Simulation summary

When ordered Cd0.5Zn0.5O (No. 187) (same cell size and shape as MgZnO2) is calculated with PBE, the calculated band gap is 0.00 eV.
When B2AsSb (No. 115) (+1% (001) biaxial strain) is calculated with HSE06, the calculated band gap is 1.42 eV.
When NaLiCl2 (P4/mmm) is calculated with r2SCAN, the calculated band gap is 6.18 eV.
We ran rSCAN on ZrSi3O8 (No. 21) and found that its calculated band gap is 4.77 eV.
We ran rVV10 on PtNi (R-3m) and found that its calculated band gap is 0.00 eV. Experimentally, Pt0.5Ni0.5 (alloy, disordered fcc, Fm-3m) has a band gap of 0 eV (a metal, no gap).
When WS2 (P63/mmc) (+1.5% uniaxial strain along [1-100], other dimensions held) is calculated with GW (G0W0@PBE), the calculated band gap is 1.36 eV. Experimentally, unstrained WS2 (P63/mmc) has a band gap of 1.32 eV (indirect, bulk).
We ran LDA on C40 VSi2 (P6422) (-3% uniaxial strain along [11-20]) and found that its calculated band gap is 0.00 eV. Experiment gives unstrained VSi2 (P6222) a band gap of 0 eV (a metal, no gap).
When InGaAlP3 (No. 156) (uniaxial strain ∥ [1-100]: -2.25%, transverse dimensions constant) is calculated with HSE06@PBE, the calculated band gap is 1.78 eV.
We ran r2SCAN0 on InGa3SeS3 (P3m1) and found that its calculated band gap is 2.98 eV.
We ran PBE0@PBE on ordered Rb0.5Na0.5O4Cl (No. 160) and found that its calculated band gap is 7.11 eV.
We ran SCAN on BaAl2Te4 (No. 97) and found that its calculated band gap is 1.97 eV.
When GeC (No. 166) (pressure: 4.5 GPa) is calculated with GLLB-SC, the calculated band gap is 1.26 eV.